Simulation summary

[HSEsol] cubic Ni6In2N (Fm-3m, cubic) (remark: doubtful: the average over energy may be far from the value at the Fermi level itself, and can even change the other way): DOS within ~0.4 eV of E_F = 0.331 states/eV per atom
[HSE] tetragonal Sr2Au4Al3Ge (P-4m2, tetragonal), As_Ge defect, 1 in 4: DOS within ~0.4 eV of E_F = 0.357 states/eV per atom
[GGA-PBEsol] tetragonal TiRuAl5 (P4/mmm, tetragonal), Nb_Ti defect, 1 in 4: DOS within ~0.4 eV of E_F = 0.433 states/eV per atom
[r2SCAN+SOC] tetragonal Ti5Ru4Ga (P4/mmm, tetragonal), Sn_Ga defect, 1 in 4: DOS within ~0.4 eV of E_F = 0.606 states/eV per atom
[vdW-DF3-opt2] rhombohedral Rh3Bi2S2 (R-3m, rhombohedral): DOS within ~0.4 eV of E_F = 0.519 states/eV per atom
[HSE] tetragonal Mg9InGa2 (P4/mmm, tetragonal): DOS within ~0.4 eV of E_F = 0.346 states/eV per atom
[HSE03] rhombohedral InBiO2 (R-3m, rhombohedral), Cd_In defect, 1 in 7: DOS within ~0.4 eV of E_F = 0.122 states/eV per atom
[r²SCAN] tetragonal SrIr2Si2 (I4/mmm, tetragonal), neutral Ir_i defect, 25-atom cell: DOS within ~0.4 eV of E_F = 0.241 states/eV per atom
[optPBE-vdW] cubic Ba4Pd3 (I-43d, cubic), Li_Pd defect, 1 in 12: DOS within ~0.4 eV of E_F = 0.582 states/eV per atom
[HSE] NaCd4As3 (R-3m), In substituting for Cd (4-fold site), 1 in 16: DOS within ~0.4 eV of E_F = 0.095 states/eV per atom
[HSE] tetragonal indium bismuthide (P4/nmm, tetragonal), Zr_In defect, 1 in 16 (remark: doubtful: it relaxed to a cell whose proportions differ from the given one's by over 8%): DOS within ~0.4 eV of E_F = 0.263 states/eV per atom
[SG4] orthorhombic SrPtGa2Si (Fmm2, orthorhombic): DOS within ~0.4 eV of E_F = 0.400 states/eV per atom
[BEEF-vdW] monoclinic ordered PtSe1.5Te0.5 (Pm, monoclinic), Bi_Te defect, 1 in 4: DOS within ~0.4 eV of E_F = 0.286 states/eV per atom
[vdW-DF-cx] Cs2AgPbCl6 (I4/m), Br substituting for Cl (site 1 of 2), 1 in 18: DOS within ~0.4 eV of E_F = 0.152 states/eV per atom
[GGA-PBEsol] hexagonal LaGaAl (P63/mmc, hexagonal): DOS within ~0.4 eV of E_F = 0.690 states/eV per atom
[MS-B86bl] tetragonal Nb4N3: DOS within ~0.4 eV of E_F = 0.389 states/eV per atom
[r2SCAN+SOC] CsPd2F5 (C2/m): DOS within ~0.4 eV of E_F = 0.493 states/eV per atom
[GGA-PBEsol] monoclinic Rh2Ni5Al7 (P2/m, monoclinic), neutral Ni_Al defect (site 4 of 4), 28-atom cell: DOS within ~0.4 eV of E_F = 0.514 states/eV per atom
[GGA-PBEsol] monoclinic TaNb2MoGe8 (Pm, monoclinic), neutral Ta_i defect, 24-atom cell: DOS within ~0.4 eV of E_F = 0.252 states/eV per atom
[r²SCAN] Pd2Si (Fm-3m), Ga substituting for Si, 1 in 8: DOS within ~0.4 eV of E_F = 0.432 states/eV per atom
[r²SCAN] hexagonal Mg3Sc3Rh2 (P-62m, hexagonal), Hf_Sc defect, 1 in 9: DOS within ~0.4 eV of E_F = 0.670 states/eV per atom
[DFT-LDA] trigonal Ti3S4Se2 (P3m1, trigonal), P_Se defect (site 2 of 2), 1 in 8: DOS within ~0.4 eV of E_F = 0.287 states/eV per atom
[HSE] tetragonal Pd9CuIn2 (P4/mmm, tetragonal), neutral In_Pd defect (site 1 of 4), 24-atom cell: DOS within ~0.4 eV of E_F = 0.461 states/eV per atom
[TM] cubic BaSrMgTaO6 (F-43m, cubic), neutral Mg_Sr defect, 40-atom cell: DOS within ~0.4 eV of E_F = 0.694 states/eV per atom
[DFT-LDA] hexagonal niobium diselenide (P63/mmc, hexagonal), Ti_Nb defect (site 2 of 2), 25% Ti: DOS within ~0.4 eV of E_F = 0.596 states/eV per atom
[optPBE-vdW] hexagonal CrIr2 (P-62m, hexagonal), neutral V_Ir defect (13-fold site), 27-atom cell: DOS within ~0.4 eV of E_F = 1.035 states/eV per atom
[N12] Zr2In (P63/mmc): DOS within ~0.4 eV of E_F = 1.078 states/eV per atom
[AM05] tetragonal Mg4RhGa (I4/mcm, tetragonal), Zn_Ga defect, 1 in 4: DOS within ~0.4 eV of E_F = 0.387 states/eV per atom
[vdW-DF2] trigonal ZrSnPt3Se10 (P3m1, trigonal), As_Se defect (site 7 of 10), 1 in 30: DOS within ~0.4 eV of E_F = 0.257 states/eV per atom
[r2SCAN+D3(BJ)] Ti2Sn3S6Se4 (P-1), N substituting for S (next to 1 Ti), 1 in 12: DOS within ~0.4 eV of E_F = 0.258 states/eV per atom
[GGA-PBEsol] tetragonal Cr2Ir9Ni (P4/mmm, tetragonal), neutral Ni_Cr defect, 48-atom cell: DOS within ~0.4 eV of E_F = 0.973 states/eV per atom, spin polarization around the Fermi energy = 5.64 %, net spin magnetic moment per cell = 1.701 μB, maximum local spin moment = 0.979 μB
[GGA-PBEsol] TaCuGe (Pnma): DOS within ~0.4 eV of E_F = 0.244 states/eV per atom